Computed values

CdSn$_{2}$O$_{2}$Br$_{2}$ (C2/m)
functional: r2SCAN+rVV10
mean interlayer spacing ⟨d⟩: 6.708 Å

Ag$_{6}$Al (I4/mmm), (101) face, 8.7 Å thick film
functional: hybrid DFT (HSE06)
computed bandgap energy: 0.00 eV

D022 WNi$_{3}$, neutral Ni vacancy (site 1 of 2), 36 atoms per supercell
functional: DFT (r2SCAN)
average DOS within approximately ±0.4 eV of the Fermi level: 0.657 states/eV per atom

Hf$_{2}$Ir (Fd-3m)
functional: DFT (PBEsol)
K$_{0}$: 167 GPa

BaCuZn$_{2}$ (R3m), (11-20) face, 8.6 Å thick film
functional: HLE17
workfunction: 2.98 eV

β-niobium subcarbide, Zr incorporated on the Nb sublattice, substituted fraction x = 1/18
functional: DFT (PBEsol)
average DOS within approximately ±0.4 eV of the Fermi level: 0.532 states/eV per atom

BaZnGa$_{2}$Al (I-4m2)
functional: DFT (r2SCAN)
a: 4.452 Å
unit cell dimension c: 11.15 Å

BaAu$_{3}$Si (R3)
functional: DFT (r2SCAN)
average DOS within approximately ±0.4 eV of the Fermi level: 0.326 states/eV per atom